First-principles data

* amorphous InGaZnO4 of low density (5.53 g/cm³), O atom (bonded to 3 Ga; to 4 Ga without the defect; 2.17 Å from the defect) at an O vacancy with one H 4.3 Å away (charge +1; as H on metal; the missing O was bonded to 3 Ga and 1 Zn; the metals nearest to the vacant site are Ga at 2.1 Å, Zn at 2.2 Å, Ga at 2.4 Å, Ga at 2.5 Å and Ga at 3.1 Å): r²SCAN (remark: not checked against measurements; a learned potential made the glass; the structure isn't a minimum in HSE06; without the cell's charged background, about 0.2 eV higher per unit of positive charge; with the core hole its sign may differ) O 1s binding energy shift without final-state effects, relative to the O average in the defect-free film 0.89 eV, ΔE<sub>B</sub>(O 1s, initial state) with respect to the same site in the defect-free cell 0.49 eV
* HfO<sub>2</sub> (polar orthorhombic Pca2₁) doped with Ho on 12.5% of the cation sublattice and charge-balanced by vacancies on 3.12% of O sites, zero stress, one Hf<sub>28</sub>Ho<sub>4</sub>O<sub>62</sub> special quasirandom structure (SQS): HSE06 (remark: not checked against measurements) K<sub>VRH</sub> 203 GPa, shear modulus (Voigt–Reuss–Hill average) 93 GPa
* A-lanthanum oxide, Cu<sub>La</sub>, charge -1, spin 1/2, about Cs symmetry, nucleus: Cu with 4 O at 1.93 to 2.12 Å and 2 La at 3.20 Å, part of the defect and with the most spin: HSE06 (remark: transition-metal guests' couplings missed their lab check; the orbital term is left out, and may be large) dipolar ⁶³Cu hyperfine coupling A<sub>dip</sub> (A∥ = A<sub>iso</sub> + 2A_dip) -264 MHz
* monoclinic HfO2 [P21/c], Nb on Hf's site next to interstitial N, charge +1, spin 1/2, about C1 symmetry, nucleus: Nb with 7 O at 1.98 to 2.29 Å and 1 N at 2.09 Å, part of the defect, 2.09 Å from the atom with the most spin: r2SCAN on HSE06 geometries (remark: this charge is never the stable one) site spin magnetisation (Voronoi-cell integration) -0.024 electrons
* molybdenum mononitride (MoN) [Pnma], C at a vacancy trap on the N sublattice, C coordinated by 6 Mo: r²SCAN (remark: rough, from a coarse k-mesh) relaxation volume 1.2 Å³
* hydrogen interstitial defect in a-In-Mg-O, In/Mg = 5/1, q = -1, H attached to an O that binds In at 2.17 Å, 2.43 Å and 2.44 Å, with the second-nearest O 2.09 Å from H: r²SCAN (remark: a learned potential made the glass; this method's wavenumbers just missed their lab check) O-H stretching mode frequency (harmonic) 3651 1/cm, O–H bond distance 0.969 angstrom, net atomic charge of H from Bader analysis 0.56 e
* hafnium diboride (HfB<sub>2</sub>) [P6/mmm], vacancy-mediated migration of Zn, at a Hf lattice site with a paired Hf vacancy, rich limits bounded by the pure elements or by spontaneously forming vacancies, no competing compounds included: r²SCAN (remark: this method missed its lab check; may not be converged with the cell's size; an upper bound; diffusion in real samples may be far faster) activation energy of diffusion with equilibrium vacancies, Hf-rich 9.72 eV, activation energy of diffusion with equilibrium vacancies, B-rich 6.51 eV
* RuTi [Pm-3m], Ag migration by the vacancy mechanism, on Ti's site, paired with a vacancy of Ti: r²SCAN (remark: this method missed its lab check; may not be converged with the cell's size; an upper bound) activation energy of diffusion at a fixed vacancy concentration 2.86 eV
* cleavage of the Si–N bond by HF in water for the SiF<sub>3</sub>-N(CH<sub>3</sub>)<sub>2</sub> cluster model of SiCN, microsolvated by 3 extra waters, 1 mol/L etchant, associative route, not the most favorable path found: LC-ωPBE-D3(BJ)/SMD//B3LYP-D4 (remark: this method missed its lab check; rough, as a constrained structure stands in for a saddle; ωB97M-V's Si-N barriers are far below those from measured etch rates) ΔG‡(25 °C, largest rise from reactants or any earlier minimum) 64.6 kJ/mol
* Ta5N6 [P63/mcm], Sn on N's site: RPBE on r2SCAN geometries (remark: not checked against measurements) solution energy of Sn relative to bulk Sn and N<sub>2</sub> 6.30 eV
* polar orthorhombic (Pca21) ZrO2 with Y on 12.5% of the cation sites and compensating vacancies on 3.12% of the O sites, clamped to the polar phase's (001) plane at -2% biaxial strain, in its own lowest orientation, one quasi-random Zr28Y4O62 cell: r2SCAN+rVV10 (remark: not checked against measurements; a more distorted form of the stress-free polar phase is lower) energy relative to the polar orthorhombic Pca2_1 film -24.7 meV per formula unit
* wurtzite zinc oxide, N<sub>O</sub>–Cu<sub>Zn</sub>, charge -1, spin 1/2, about C3v symmetry, nucleus: O with 4 Zn at 1.95 to 2.03 Å, 4.91 Å from the atom with the most spin, mean of 3 alike: HSE06 a<sub>iso</sub>(¹⁷O) -5.50 MHz, electron–nuclear dipolar coupling constant T for ¹⁷O (A∥ = A<sub>iso</sub> + 2T) -0.93 MHz, C<sub>Q</sub>(¹⁷O) 0.56 MHz, asymmetry parameter η 0.16, site spin magnetisation (Voronoi-cell integration) 0.005 electrons, spin-up minus spin-down s occupation in the atom's PAW sphere 0.001 electrons
* gaseous TiCl3(hmds), name: (bis(trimethylsilyl)amido)trichlorotitanium: binary-encounter-Bethe (BEB) theory on G0W0 levels//ωB97X-D3(BJ) (remark: not checked against measurements) Maxwellian electron-impact ionization rate coefficient at T<sub>e</sub> = 2 eV 7.7e-16 m³/s, Maxwellian electron-impact ionization rate coefficient at T<sub>e</sub> = 3 eV 7.4e-15 m³/s, Maxwellian electron-impact ionization rate coefficient at T<sub>e</sub> = 5 eV 5.3e-14 m³/s, Maxwellian electron-impact ionization rate coefficient at T<sub>e</sub> = 10 eV 2.9e-13 m³/s
* gallium substituting for hafnium near the interface of amorphous HfO<sub>2</sub> on amorphous InGa<sub>3</sub>Zn<sub>2</sub>O<sub>8</sub>, at a depth of 1.9 Å in amorphous HfO<sub>2</sub> from interface 1, 6-fold coordinated by O: HSE06 (remark: one site in one model; a metastable level; this method missed its lab check; includes rebonding) E − E<sub>V</sub> of amorphous InGa<sub>3</sub>Zn<sub>2</sub>O<sub>8</sub> for the vertical 0 → -1 transition 3.40 eV, structural relaxation energy after vertical charging, q = 0 to q = -1 1.88 eV, ΔQ (0/-1) 15.7 amu^½ Å
* MgZnO<sub>2</sub> (space group 26, Pmc2₁) with an Si concentration of 6.6×10²⁰ cm⁻³ on Mg sites (3.12% of them), ordered alloy, periodic dopants in charge state q = 0, undoped lattice parameters from r2SCAN, w/o SOC: r²SCAN (remark: not checked against measurements) ΔE<sub>VBM</sub> (doped minus undoped, host cores aligned) -0.005 eV, Bloch character retained by the valence band edge 89 %, proportion of the VBM wavefunction residing on Si 0.0 %, CBM energy of the doped crystal relative to the pristine CBM, after alignment at the host cores -0.115 eV, unfolded spectral weight of the conduction band minimum 97 %, proportion of the CBM wavefunction residing on Si 0.8 %
* SiH<sub>3</sub>N(CH<sub>3</sub>)<sub>2</sub>(ads) → SiH<sub>2</sub>N(CH<sub>3</sub>)<sub>2</sub>(ads) + H(ads) on Si-terminated CoSi<sub>2</sub>(111), N(CH<sub>3</sub>)<sub>2</sub>-precovered at 3.6 nm⁻², supercell area of 1.12 nm²: harmonic transition-state theory on rev-vdW-DF2 (remark: this method missed its lab check on clean surfaces' barriers; may be too fast, as any rise to the separated fragments isn't counted) log10 of the forward rate constant in s⁻¹ at 200 °C 4.4, log10 of the forward rate constant in s⁻¹ at 300 °C 5.6, log10 of the forward rate constant in s⁻¹ at 400 °C 6.5, log10 of the probability of reaction per impinging gas molecule at 300 °C, provided the layer does not block it -7.2
* dangling bond on a Si atom bonded to three N, with F added, near the interface of Si<sub>3</sub>N<sub>4</sub> on the polar orientations of GaN, interface 2, GaN (000-1) (N face)/amorphous Si<sub>3</sub>N<sub>4</sub>, d = 1.0 Å into the Si<sub>3</sub>N<sub>4</sub>: r²SCAN (remark: one site in one model; the site was built around H, so may be tight; a lower structure may be missing; not checked against measurements) E<sub>pass</sub> (vs. F<sub>2</sub> molecules, E<sub>F</sub> at GaN midgap, exothermic if negative) -4.73 eV, passivation energy E<sub>pass</sub> (HF in, 1/2 H<sub>2</sub> out, negative = exothermic) at midgap Fermi level of GaN -1.92 eV
* SiO<sub>2</sub>/4H-SiC (polar faces), Si atom (bonded to 3 C at 1.86 to 1.88 Å and 1 Si at 2.18 Å; bonded to the added Si; 1.4 Å into the 4H-SiC from the interface at the C face (000-1) of 4H-SiC) at Si on C's site (charge 0; 0.4 Å into the 4H-SiC from the interface at the C face (000-1) of 4H-SiC) in a stack: HSE06 (remark: one small model of the interface) net charge on Si from ground-state IAO population analysis 0.83 e
* MnCl<sub>2</sub>(10-14), reaction Mn* + 2 Cl* + HI(g) → Mn vacancy + MnClI(g) + HCl(g) at a top Mn atom (originally bonded to 5 Cl), 1.58 nm² supercell: r2SCAN+rVV10 (remark: this method missed its lab check on which materials etch) overall reaction energy per atom removed 2.70 eV
* H in-diffusion at the ferromagnetic Ni(100) surface, H areal density 1.8 × 10¹⁴ cm⁻², depth 0–2.15 Å → 2.15–4.3 Å, lowest-energy subsurface site in each range, w/o tunneling: rev-vdW-DF2 + harmonic transition-state theory (remark: this method missed its lab check) decimal logarithm of the rate constant k in reciprocal seconds at 200 °C 8.7, decimal logarithm of the rate constant k in reciprocal seconds at 300 °C 9.5, decimal logarithm of the rate constant k in reciprocal seconds at 400 °C 10.0
* SiC [P63mc], interstitial Li at the Si core of the basal 90° Shockley partial, 4H polytype, Burgers vector 1/3⟨1-100⟩, line along ⟨11-20⟩, glide plane (0001), core structure: glide set, with the double-period reconstruction, one defect per 12.3 Å of line: dielectric-dependent r2SCAN hybrid on r2SCAN geometries (remark: the same calculation in r2SCAN missed its lab check in Si) binding energy to the dislocation in charge state +1 (positive = attractive) 0.53 eV
* NH(a) → H(a) + N(a) on the Rh(211) surface with a preadsorbed NH layer of areal density 9.4 nm⁻², supercell area of 1.07 nm²: harmonic transition-state theory on optB88-vdW//rev-vdW-DF2 (remark: the same calculation in rev-vdW-DF2 missed its lab check on clean surfaces' barriers) log10 of the forward rate constant in s⁻¹ at 200 °C 5.2, log10 of the forward rate constant in s⁻¹ at 300 °C 6.5, log10 of the forward rate constant in s⁻¹ at 400 °C 7.5
* bixbyite indium oxide [Ia-3], O<sub>i</sub>–Hf<sub>In</sub>, most stable geometry for each charge state: HSE06 (remark: not checked against measurements) trap level E<sub>t</sub> − E<sub>v</sub> (-/+) 2.07 eV, ∂(ε(+1/-1) − E<sub>VBM</sub>)/∂P 0 meV/GPa, shift per unit pressure of the (+1/-1) trap depth measured from the conduction band edge, E<sub>C</sub> − E<sub>T</sub> 37 meV/GPa
* gallium substituting for hafnium near the interface of amorphous HfO<sub>2</sub> on amorphous In<sub>3</sub>GaZn<sub>2</sub>O<sub>8</sub>, at a depth of 1.9 Å in amorphous HfO<sub>2</sub> from interface 1, 8-fold coordinated by O: HSE06 (remark: one site in one model) total spin magnetic moment (q = 0) 1 Bohr magnetons, shortest interatomic distance from the Ga atom to a bonded neighbour, O, charge state 0 1.821 angstrom, IAO atomic charge of Ga for the defect in charge state 0 1.01 e, largest Hirshfeld atomic magnetic moment, on O, in charge state 0 0.61 Bohr magnetons